Simulation summary

We ran PBEsol+DMFT on Hf2MoPd in Cmmm and found that its calculated Eg is 0.00 eV. When ClH2LuS2 in P21/m is calculated with MGGAC (remark: doubtful), the harmonic mean of the directional hole effective masses is 0.926 m_e. We ran SCAN on Ba4SSe3 in Cmmm (remark: doubtful: it includes the strain energy of another functional's geometry) and found that its enthalpy of formation is -2.37 eV atom⁻¹. When Li6NO5I in F-43m is calculated with GGA-PBEsol, the me* is 0.93 m_e. When AsGa2InP2 in I-4m2 (at 1.5 GPa) is calculated with r²SCAN, the unit-cell parameter a is 3.978 angstrom, the c lattice constant is 16.98 angstrom, the mass per unit volume is 4.833 g/cm³, the mean nearest-neighbor separation is 2.408 angstrom, the distance from indium to the closest atom in its first coordination shell is 2.517 angstrom and the longest In–neighbour distance in the first coordination sphere is 2.517 angstrom. When CoSn2 in Fm-3m (+1% biaxial strain in the (001) plane, other dimensions held) is calculated with GGA-PBEsol, the DOS within ~0.2 eV of EF is 0.584 states/eV per atom, the mean carrier speed at the Fermi energy is 5.577 10⁵ m/s, the E_strain is 2.928 meV atom⁻¹ and the mean biaxial stress (tension positive) is 2.394 GPa. We ran GGA-PBEsol on HgSSeZn in Cm and found that its enthalpy of formation is -0.44 eV atom⁻¹. When In5P3Sb2 in I-4m2 is calculated with PET-OMAD-S (machine-learned potential), the bulk modulus B0 is 54 GPa. When Ba3S2Se4Sr3 in C2 is calculated with r2SCAN+D3(BJ)+SOC, the energy of mixing ΔE_mix (reference states: Ba3SSe2 and Sr3SSe2, both in space group Immm) is 17.07 meV atom⁻¹. When AgCl4In in I-4 is calculated with AK13 (remark: doubtful), the harmonic mean of the directional hole effective masses is 4.089 m_e. When Ge3SSe2SnTe in Pm is calculated with r2SCAN+rVV10, the enthalpy of formation is -0.21 eV atom⁻¹. When Ga2NSb in Pmc21 is calculated with r²SCAN, the longest N–neighbour distance in the first coordination sphere is 2.086 angstrom. When LaMgNi2P2 in P-3m1 (-1.5% biaxial strain in the (11-20) plane, other dimensions held) is calculated with r²SCAN, the mean nearest-neighbor separation is 2.447 angstrom, the distance from lanthanum to the closest atom in its first coordination shell is 3.004 angstrom and the longest La–neighbour distance in the first coordination sphere is 3.461 angstrom. We ran GGA-PBEsol on C2NbSi in I41/amd and found that its enthalpy of formation is 0.17 eV atom⁻¹. We ran ωB97X on BrCl2F4IK4 in Amm2 (-1.5% biaxial strain in the (001) plane) and found that its calculated Eg is 8.22 eV. When HfHgTe2 in R-3m is calculated with r²SCAN, the enthalpy of formation is -0.68 eV atom⁻¹. We ran GGA-PBEsol on Cu2SbTe in Amm2 and found that its bulk modulus B0 is 61 GPa. When Cl2Se2Th in C2/m (+3% biaxial strain in the (001) plane) is calculated with HSE06+D3(BJ), the lowest Γ-point phonon frequency excluding acoustic modes (imaginary reported as negative) is 34.58 1/cm. We ran SevenNet-l3i5 (machine-learned potential) on In3PSTe in P3m1 and found that its average volume per atom is 24.4 Å^3/atom. We ran r²SCAN on CdS3Se2Zn4 in R3m and found that its harmonic mean of the directional hole effective masses is 0.412 m_e. We ran HSE06+D3(BJ) on ZrTiSe6 in Pm and found that its average volume per atom is 21.2 Å^3/atom. We ran PET-MAD-S 1.6+D3(BJ) (machine-learned potential) on CdMg3O4 in Pmmm (+0.75% uniaxial strain along [100]) and found that its average volume per atom is 10.3 Å^3/atom. We ran r²SCAN on I6KRb3Tl2 in C2 and found that its enthalpy of formation is -1.52 eV atom⁻¹. We ran HSE on SrCaTe2 in R-3m and found that its calculated Eg^dir is 3.387 eV.